DFT results

Calculations on Mo(CO)6 adsorbed on a full inhibitor layer of butyltrihydroxysilane (bound by Si(nBu)(OH)3 → SiC4H11O3* + ½ H2; 5.6 per nm²), less one molecule per cell, on bare TiN(100) surface (1.78 nm² surface unit cell) with r2SCAN+rVV10 (remark: its electronic state is in doubt) yield a d(O_mol···H_inh), shortest of 2.53 Å, a precursor Mo height relative to the top of the undisturbed layer (highest heavy atom) of 1.9 Å and a q_Bader of the adsorbed molecule of -0.03 e.
Calculations on tricarbonyl(trimethylenemethane)ruthenium adsorbed on a full inhibitor layer of 3-hexyne (bound by hexyne + H* → C6H11*; 2.8 per nm²) on wurtzite CoO(0001) with 5.7 bridging OH per nm² (a model of native cobalt oxide) (1.40 nm² surface unit cell) with r2SCAN+rVV10 yield a d(O_mol···H_inh), shortest of 2.45 Å, a precursor Ru height relative to the top of the undisturbed layer (highest heavy atom) of 2.5 Å and a q_Bader of the adsorbed molecule of -0.01 e.
With r2SCAN+rVV10, we obtain for Mo(CO)6 adsorbed on a full inhibitor layer of octylphosphonic acid (bound by OctPO3H2 + NH2* → PC8H18O3* + NH3; 4.3 per nm²) on amorphous Si3N4 with 4.3 NH2 and 4.3 NH per nm² (1.16 nm² cell) (remark: one patch of a glass that a learned potential made; the slab has a lower form) a d(O_mol···H_inh), shortest of 2.55 Å, a precursor Mo height relative to the top of the undisturbed layer (highest heavy atom) of 1.3 Å and a q_Bader of the adsorbed molecule of -0.03 e.
With r2SCAN+rVV10, we obtain for tricarbonyl(trimethylenemethane)ruthenium adsorbed on a full inhibitor layer of aniline (bound by aniline → C6H6N* + ½ H2; 3.4 per nm²) on bare WC(0001), ending in W (0.88 nm² cell) (remark: the layer has a lower form) a d(O_mol···H_inh), shortest of 2.47 Å, a precursor Ru height relative to the top of the undisturbed layer (highest heavy atom) of 1.8 Å and a q_Bader of the adsorbed molecule of -0.04 e.